Calculated properties

At the r2SCAN+U level, the (01-12) face of rhombohedral F₆FeGa (space group R-3) (terminated by half a plane of F over 2 F, FeGa, 2 F and 2 F) shows a m_loc of the uppermost Fe sites of 3.89 μ_B.

At the DFT-r2SCAN level, the (112) surface of spinel Cu2GeO4 (space group I41/amd) (ending in half a plane of O over half a plane of Cu, half a plane of O and O) shows a m_loc of the uppermost Cu sites of 0.60 μ_B.

At the DFT-r2SCAN level, the (11-1) face of monoclinic Fe₃Ga₄ (space group C2/m) (terminated by half a plane of Fe over FeGa) shows a m_loc of the uppermost Fe sites of 2.73 μ_B.

According to DFT-r2SCAN, the (010) face of orthorhombic Au₅V (space group Cmmm) (terminated by 2 Au over VAu) has a m_loc of the uppermost V sites of 2.54 μ_B.

According to DFT-r2SCAN, the (10-10) surface of 2H-AgNiO2 (space group P63/mmc) (ending in AgO2 over 2 Ni) has a m_loc of the uppermost Ni sites of 0.87 μ_B.

According to DFT-r2SCAN, the (112) face of monoclinic Al₂Fe₈Si (space group C2/m) (terminated by Al2Fe8Si over Al2Fe8Si) has a m_loc of the uppermost Fe sites of 2.83 μ_B.

At the DFT-r2SCAN level, the (101) face of tetragonal MgO₆RhSr₂ (space group I4/m) (terminated by half a plane of Mg over O) shows a m_loc of the uppermost Rh sites of 1.13 μ_B.

At the r2SCAN+U+rVV10 level, the (10-11) face of hexagonal Cl₉Cs₃W₂ (space group P6₃/mmc) (terminated by Cl over Cs) shows a m_loc of the uppermost W sites of 1.78 μ_B.

According to r2SCAN+U, the (111) face of monoclinic BiCa₂FeO₆ (space group C2/m) (terminated by O over O and O) has a m_loc of the uppermost Fe sites of 3.12 μ_B.

At the DFT-r2SCAN level, the (001) surface of Fe7Sn8 (space group P2/m) (ending in half a plane of Fe over Sn) shows a m_loc of the uppermost Fe sites of 2.96 μ_B.

According to r2SCAN+U, the (10-10) surface of hexagonal FeInO3 (space group P63/mmc) (ending in FeO2 over In2O2) has a m_loc of the uppermost Fe sites of 3.71 μ_B.

At the DFT-r2SCAN level, the (110) face of zinc blende CoN (terminated by half a plane of CoN over CoN) shows a m_loc of the uppermost Co sites of 0.67 μ_B.

According to DFT-r2SCAN, the (001) face of triclinic Gd₂O₁₄S₂Te₂Zn (space group P-1) (terminated by Gd over O) has a m_loc of the uppermost Gd sites of 6.85 μ_B.

According to DFT-r2SCAN, the (001) surface of GdRhIn2 (space group Cmcm) (ending in In over GdRh) has a m_loc of the uppermost Gd sites of 7.08 μ_B.

According to r2SCAN+rVV10, the (01-12) surface of Ba3AgUS6 (space group R-3c) (ending in half a plane of BaAg over S) has a m_loc of the uppermost U sites of 1.17 μ_B.

At the DFT-r2SCAN level, the (001) face of orthorhombic O₅RuSr₂ (space group Pnma) (terminated by Sr over O) shows a m_loc of the uppermost Ru sites of 0.93 μ_B.

According to DFT-r2SCAN, the (10-11) face of Laves phase Fe₃GeU₂ (space group P6₃/mmc) (terminated by half a plane of Ge over UFe) has a m_loc of the uppermost U sites of 2.68 μ_B.

According to r2SCAN+U, the (110) surface of BaCrF5 (space group P212121) (ending in half a plane of F over half a plane of F and F) has a m_loc of the uppermost Cr sites of 2.33 μ_B.

According to r2SCAN+U, the (10-14) face of rhombohedral CaFe₂O₂₄P₆Sb₂ (space group R-3) (terminated by half a plane of O over 2 O and FeSb) has a m_loc of the uppermost Fe sites of 3.84 μ_B.

At the r2SCAN+U level, the (10-12) face of trigonal As₂CoO₆ (space group P-31m) (terminated by O over As) shows a m_loc of the uppermost Co sites of 2.57 μ_B.

According to DFT-r2SCAN, the (112) face of tetragonal Fe₂GaMn (space group I4/mmm) (terminated by Fe2GaMn over Fe2GaMn) has a m_loc of the uppermost Mn sites of 3.79 μ_B and a m_loc of the uppermost Fe sites of 2.79 μ_B.

According to DFT-r2SCAN, the (10-10) face of trigonal Cs₂F₆Tc (space group P-3m1) (terminated by Cs over F) has a m_loc of the uppermost Tc sites of 1.71 μ_B.

At the DFT-r2SCAN level, the (110) surface of DyCr4Al8 (space group I4/mmm) (ending in half a plane of Cr over 2 Al) (remark: 4f moments left out) shows a m_loc of the uppermost Cr sites of 3.41 μ_B.

At the r2SCAN+U level, the (100) face of triclinic F₄FeSn (space group P-1) (terminated by half a plane of Fe over F) shows a m_loc of the uppermost Fe sites of 3.33 μ_B.